First-principles data

formula & system & functional & magnetic moment [Bohr magnetons per atom] \\
\hline
V2SSe3 & sheet, on the lattice of W2SSe3 & DFT-PBEsol & 0.30 \\